DFT results

1. monoclinic HfO2, W(Hf)-H(i) pair, N↑ − N↓ equivalent to 0 μB at q = +3 and 1 μB at q = +2: HISS (remark: the pair isn't bound at some charges) ΔQ (+3/+2) 1.57 amu^½ Å, peak atomic displacement for the +3/+2 charge-state pair 0.12 Å
2. α-AlF3(01-12), five-coordinated site, reaction Al(tfac)2* + F* → Al vacancy + AlF(tfac)2(g) (tfac = trifluoroacetylacetonate) at a top Al atom (originally bonded to 5 F), periodic surface cell, 1.92 nm² in area: r²SCAN+rVV10 (remark: not checked against measurements; a state may be metastable) energy to desorb the etch product 5.36 eV
3. H_i in a-Ga-Sn-O (Ga:Sn = 1:1): DD-PBE0 (remark: a learned potential made the glass; not checked against measurements; some of its traps are shallow in r2SCAN, and may ionise in a larger cell) SD of the (+1/-1) CTL over sites 0.18 eV, standard deviation of the (+1/-1) charge transition level over sites, after any downhill hop in each charge state 0.18 eV
4. reaction Ni(iPr-amd)2(g) + 3 AlH3(N(CH3)3)(g) → NiAl3(s) + 2 CH3CH(CH3)NC(CH3)NC(CH3)CH3(g) + 3 N(CH3)3(g) + 11/2 H2(g), iPr-amd: N,N'-diisopropylacetamidinate: RPBE//rev-vdW-DF2 (remark: this method missed its lab check, putting depositions too far uphill) electronic reaction energy ΔE_r -2.12 eV, free energy of reaction, ΔG_r, at 200 °C and a partial pressure of 1 bar for each gas -6.80 eV, free energy of reaction, ΔG_r, at 300 °C and a partial pressure of 1 bar for each gas -7.67 eV, free energy of reaction, ΔG_r, at 400 °C and a partial pressure of 1 bar for each gas -8.55 eV